Crystal; Symmetry; Case; Functional; Remark; Defect formation enthalpy ΔHf [eV]
O5Sr2Ti2; P4/mmm; neutral O monovacancy (site 1 of 2), 36-atom cell, from the pure elements; SevenNet-0 (machine-learned potential); -; 5.15
2H-NbTe2; P63/mmc; neutral Te interstitial, 24-atom cell, Te-rich; r²SCAN+D3(BJ); -; 2.01
lacroixite (AlFNaO4P); -; neutral F monovacancy, 48-atom cell, from the pure elements; r2SCAN meta-GGA; -; 7.06
Hf4S2Se5Te; P3m1; neutral S monovacancy (site 1 of 2), 48-atom cell, from the pure elements; HSE06+D3(BJ); doubtful: it includes the strain energy of another functional's geometry; 5.21
Be12Nb; I4/mmm; neutral Nb monovacancy, 52-atom cell, Nb-rich; MS-PBEl; doubtful: it includes the strain energy of another functional's geometry; 3.84
V3W5; P4/mmm; neutral vanadium monovacancy (site 1 of 2), 32-atom cell, V-rich; r2SCAN meta-GGA; -; 4.43
Ge2La2Sn; P4/mbm; neutral Sn-on-Ge antisite defect, 30-atom cell, from the pure elements; r²SCAN+D3(BJ)-ATM; doubtful: it includes the strain energy of another functional's geometry; 0.31
Ni2Se4Zn; I41/amd; neutral native Zn interstitial, 28-atom cell, from the pure elements; r²SCAN+rVV10; doubtful: a label or description may not fit the structure that was computed; 0.09
OPdTi2Zr; I4/mcm; neutral Zr-on-Pd antisite defect, 30-atom cell, from the pure elements; r2SCAN meta-GGA; -; 2.41
La6NiSn2; P31m; neutral Sn monovacancy, 27-atom cell, from the pure elements; HSE06 hybrid DFT; doubtful: it includes the strain energy of another functional's geometry; 2.96
PdZn8Zr3; Cm; neutral Zn monovacancy (site 1 of 4), 36-atom cell, from the pure elements; BEEF-vdW; doubtful: it includes the strain energy of another functional's geometry; 0.67
InMg8; I4/mmm; neutral N interstitial, 27-atom cell, Mg-rich; r²SCAN+D3(BJ); -; -1.62
BGe3Nb5; P63/mcm; neutral Ge monovacancy, 36-atom cell, from the pure elements; GGA-PBEsol; -; 3.28
BrLa5Sn3; P63/mcm; neutral Br monovacancy, 36-atom cell, from the pure elements; GGA-PBEsol; -; 3.57
Mg2STe; I-42d; neutral Mg monovacancy, 32-atom cell, from the pure elements; r2SCAN meta-GGA; -; 4.35
S2Th; Fm-3m; neutral Th monovacancy, 48-atom cell, S-rich; GGA-PBEsol; -; 4.76